[MACE-MPA-0 (machine-learned potential)] NbWCSi (space group Pmm2), Ga substituting for Si, 1 in 8: ΔE_sub = 0.4 eV
[r2SCAN+rVV10] cubic PbSn₃Se₄ (space group Pm3̄m, no. 221), In incorporated on the Sn sublattice, 1 in every 12 substituted (remark: doubtful: it includes the strain energy of another functional's geometry): ΔE_sub = -0.1 eV
[PBEsol+D3(BJ)] CdZnSiO4 (space group I212121), N substituting for O (site 2 of 2), 1 in 16 (remark: doubtful: it includes the strain energy of another functional's geometry): ΔE_sub = 4.3 eV
[DFT (PBEsol)] Cs4Au7Sn2 (space group R-3m), Bi substituting for Sn, 1 in 4: ΔE_sub = 0.4 eV
[DFT (PBE)] monoclinic NbTaO₅ (space group Pm, no. 6), Br incorporated on the O sublattice (next to 2 Ta), 1 in every 20 substituted (remark: doubtful: it includes the strain energy of another functional's geometry): ΔE_sub = 4.4 eV
[PET-OMat-S+D3(BJ) (machine-learned potential)] TiSnS3Se (space group P3m1), As substituting for Se, 1 in 4: ΔE_sub = 1.7 eV
[MACE-MPA-0 (machine-learned potential)] BaSrTi2O6 (space group Pm), P substituting for O (site 4 of 4), 1 in 18: ΔE_sub = 7.2 eV
[SevenNet-l3i5 (machine-learned potential)] CaGaN (space group P4/nmm), O substituting for N, 1 in 8: ΔE_sub = -3.1 eV